Calculated properties

Within r2SCAN meta-GGA, Sc4BiSbN (Cmcm) is found to have an incompressibility of 86 GPa.
Within r2SCAN+rVV10, Ba1 La2 S4 (Pnma) is found to have an incompressibility of 55 GPa.
Within r2SCAN meta-GGA, MoAl3 (C2/m) is found to have an incompressibility of 148 GPa.
C16H22O2 (P-1) was studied in r2SCAN+rVV10, where its incompressibility equals 11 GPa.